First-principles data

| Compound | Symmetry | Theory | Remark | Result |
|---|---|---|---|---|
| Ir₃Ga₂S₂ | R3̄m, rhombohedral | DFT-r2SCAN | - | Ir 5d contribution to N(E_F) in states per eV per Ir atom 0.65; Ga 4s contribution to N(E_F) in states per eV per Ga atom 0.15; Ga 4p contribution to N(E_F) in states per eV per Ga atom 0.35; S 3p contribution to N(E_F) in states per eV per S atom 0.18 |
| PrSmNBr3 | C2/m | r2SCAN+rVV10 | 4f levels left out | formation energy relative to the convex hull 10 meV atom⁻¹; mass density 5.52 g/cm3 |
| Ti₂TaNb₅ | I4/mmm, tetragonal | DFT-r2SCAN | - | electronic density of states N(E_F) with SO coupling 1.34 per eV per atom; binding energy per atom relative to free atoms (SOC included) 6.03 eV atom⁻¹ |
| C₁₀H₁₃NOS | P1̄, triclinic | r2SCAN+rVV10 | - | hole effective mass at 16° from [101̄] 0.86 m_e; hole effective mass at 21° from [11̄0] 8.1 m_e; hole effective mass at 18° from [111] 23 m_e |
| Fr₃BiF₈ | P6₃mc, hexagonal | DFT-r2SCAN | - | Bi–F nearest-neighbor distance 2.06 Å; Fr–F nearest-neighbor distance 3.06 Å |
| Ba₄Sr₃ | I4/mmm, tetragonal | DFT-r2SCAN | - | volume magnetization μ_0M 0.007 T; spin polarization at E_F 25 % |
| MoOF₄ | P2₁/c, monoclinic | DFT-HSE06 | - | computed direct band gap 5.59 eV; computed SOC-corrected band gap 5.56 eV |
| MnAgGa₂ | P4/mmm, tetragonal | DFT-r2SCAN | - | enthalpy of formation -0.07 eV atom⁻¹ |
| KSrSbS₄ | P2₁/m, monoclinic | r2SCAN+rVV10 | - | sulfur 3p band centre (filled states only, valence band top at zero) -1.56 eV |
| CuMn₂O₆ | P3̄1m, trigonal | r2SCAN+U+rVV10 | - | ∂E_g/∂p -38.5 meV/GPa; computed V(dE_g/dV) 1.59 eV; computed rate of change of the minimum vertical gap with the natural logarithm of volume 1.62 eV; d ln M/d ln V 0.12; bulk modulus under hydrostatic loading 41.3 GPa |
| Na₂ScCrS₄ | P2/m, monoclinic | r2SCAN shifted to the HSE06 gap | - | long-wavelength index of refraction 2.46; high-frequency dielectric constant ε_∞ 6.05; index of refraction at 589 nm 2.68; Δn (long-wavelength limit) 0.229; birefringence value (Δn) at λ = 589 nm 0.338; optical absorption edge at 1 μm⁻¹ (direct transitions only) 2.68 eV |
| Y₂Pd₄GaSi₃ | P4̄m2, tetragonal | DFT-r2SCAN | - | absorption cross section per unit volume of a small sphere in water from 400 to 700 nm 27 μm²/μm³; absorption cross section per unit volume of a small sphere in water from 700 to 1350 nm 6.5 μm²/μm³ |
| Ca2MgSi2O7 | P-421m | r2SCAN+SOC | - | valence-band spin splitting 0.00 meV; conduction band spin-splitting energy 0.00 meV |
| CuCr₂(P₂O₇)₂ | P2₁/c, monoclinic | r2SCAN+U | - | number of 3d electrons per copper atom in filled states 9.2; copper 3d band centre (filled states only, valence band top at zero) -3.98 eV; number of 3d electrons per chromium atom in filled states 4.0; chromium 3d band centre (filled states only, valence band top at zero) -2.27 eV; number of 3p electrons per phosphorus atom in filled states 1.1; phosphorus 3p band centre (filled states only, valence band top at zero) -6.06 eV |
| Ti5Ir6Ga | Immm | DFT-r2SCAN | - | d ln M/d ln V 0.87; bulk modulus under hydrostatic loading 246 GPa |
| Pu₂Te₄O₁₁Cl₂ | P1̄, triclinic | DFT-r2SCAN | - | volume magnetization μ_0M 0.26 T |
| TiVCAs | P3̄m1, trigonal | DFT-r2SCAN | - | absorption cross section per unit volume of a small sphere in water from 400 to 700 nm 15 μm²/μm³; absorption cross section per unit volume of a small sphere in water from 700 to 1350 nm 4.7 μm²/μm³ |
| ZrRuRhGa | F-43m | DFT-r2SCAN | - | Zr 4d contribution to N(E_F) in states per eV per Zr atom 0.043; Ru 4d contribution to N(E_F) in states per eV per Ru atom 0.12; Rh 4d contribution to N(E_F) in states per eV per Rh atom 0.087; Ga 4s contribution to N(E_F) in states per eV per Ga atom 0.00; Ga 4p contribution to N(E_F) in states per eV per Ga atom 0.017 |
| Rb₂GeO₃ | P2₁/c, monoclinic | r2SCAN shifted to the HSE06 gap | - | optical absorption edge at 1 μm⁻¹ (direct transitions only) 5.14 eV; computed onset energy in excess of the band gap E_g 0.34 eV; optical absorption edge at 10 μm⁻¹ (direct transitions only) 6.04 eV; direct-transition absorption coefficient α(589 nm) 0.00 per μm; limiting efficiency of a 0.5-micrometre-thick solar cell based on the direct absorption spectrum 0.0 % |
| SrRu₄P₁₂ | Im3̄, cubic | DFT-r2SCAN | - | number of 4d electrons per ruthenium atom in filled states 7.5; E_F-referenced center of mass of the occupied Ru 4d partial DOS -2.03 eV; number of 3p electrons per phosphorus atom in filled states 3.4; E_F-referenced center of mass of the occupied P 3p partial DOS -3.63 eV |
| MnCuAl₂ | P4/mmm, tetragonal | DFT-r2SCAN | - | d ln M/d ln V 1.19; bulk modulus under hydrostatic loading 114 GPa |
| Cs₂Si(OH)₆ | R3̄, rhombohedral | DFT-r2SCAN | - | computed direct band gap 5.02 eV |
| Bi₂Ti₂O₇ | Ima2, orthorhombic | DFT-r2SCAN | - | conduction-band effective mass 5.00 m_e |
| C10H8BrN3O2 | P-1 | r2SCAN+rVV10 | - | C–H nearest-neighbor distance 1.08 Å; O–N nearest-neighbor distance 1.24 Å; C–N nearest-neighbor distance 1.31 Å; d_NN(C–C) 1.39 Å; C–Br nearest-neighbor distance 1.85 Å |